First-principles data

We ran DFT-PBE on Ti2CN (space group R-3m, no. 166) and found that its unit-cell edge length a is 3.031 angstrom and its unit cell dimension c is 14.90 angstrom. We ran DFT (r2SCAN) on a germanium-for-phosphorus substitution in zircon-type YPO4 (site fraction 1/6) and found that its unit-cell edge length a is 6.932 angstrom, its unit cell dimension c is 6.102 angstrom, its average of the 4 shortest interatomic distances from the doping site is 1.739 angstrom and its change in average atomic volume is 2.405 %. When ordered Hf0.25Zr0.25Ti0.5O2 (space group P1, no. 1) is calculated with DFT-PBE, the formation enthalpy is -3.3 eV atom⁻¹. We ran DFT-PBEsol on a scandium-for-titanium substitution in Ruddlesden-Popper TiSr2O4 (space group I4/mmm, no. 139) (site fraction 1/5) (remark: doubtful: the moment doesn't fit the electron count, so bands are partly filled on this k-mesh) and found that its total magnetization of the cell is 0.702 Bohr magnetons and its max. atomic spin moment m_s is 0.091 Bohr magnetons. When the (100) surface of PrCoMnSi2 (space group I-4m2) (4.0 Å film) is calculated with DFT-PBEsol, the mean distance to the closest neighbouring atom is 2.360 angstrom, the slab thickness between the outermost nuclei is 3.104 angstrom and the minimum interatomic distance is 2.262 angstrom. When the neutral scandium vacancy (site 2 of 2) in ordered Sc0.6Al0.4N (space group R-3m, no. 166) (40 atoms/cell) is calculated with DFT-PBE (remark: doubtful: the moment doesn't fit the electron count, so bands are partly filled on this k-mesh), the calculated largest gap near E_F is 0.843 eV and the calculated occupied-unoccupied gap is 0.000 eV. We ran DFT (LDA) on the (010) Al2PtCo surface (space group Pmc2_1, no. 26) (20.6 Å slab) (remark: doubtful: it includes the strain energy of another functional's geometry) and found that its E_surf is 2.3 J/m². When the (010) NiPdSi2 surface (space group Pmc2_1, no. 26) (5.8 Å slab) is calculated with DFT-PBEsol, the E_surf is 2.0 J/m². We ran DFT (r2SCAN) on the (11-20) SnPb4Te5 surface (space group R-3m, no. 166) (9.1 Å slab) and found that its E_vac − E_CBM is 3.8 eV. We ran DFT-PBEsol on ordered In0.5Al0.5P0.5Sb0.5 (space group P-4m2, no. 115) and found that its unit-cell edge length a is 4.242 angstrom and its unit cell dimension c is 12.02 angstrom. We ran DFT-PBE on the (11-20) surface of InGaSb2 (space group P3m1) (6.8 Å film) and found that its calculated bandgap energy is 0.6 eV. Measurements on bulk Ga0.5In0.5Sb (alloy, F-43m) find a band gap of 0.34 eV. We ran DFT-PBEsol on the (0001) surface of Sc3Cd (space group P63/mmc) (15.6 Å film) (remark: doubtful: it includes the strain energy of another functional's geometry) and found that its E_surf is 1.3 J/m². We ran DFT-PBEsol on the (100) ordered FeSe0.5Te0.5 surface (space group Pmmn, no. 59) (3.9 Å slab) and found that its magnetic moment per atom is 0.5 μB per atom. We ran DFT-PBEsol on the (110) AlZnSc2 surface (space group Fm-3m, no. 225) (7.1 Å slab) and found that its E_vac − E_F is 4.0 eV. When the (11-20) ordered Mg0.25Cd0.75Te surface (space group R3m, no. 160) (6.9 Å slab) is calculated with DFT (LDA), the E_vac − E_VBM is 5.5 eV. When Re2BiCsO8 (space group P-3m1, no. 164) is calculated with DFT (r2SCAN), the density is 5.317 g cm⁻³, the mean distance to the closest neighbouring atom is 1.941 angstrom, the unit-cell edge length a is 5.914 angstrom, the unit cell dimension c is 8.685 angstrom and the mean Re–neighbor distance (4 nearest neighbors) is 1.775 angstrom.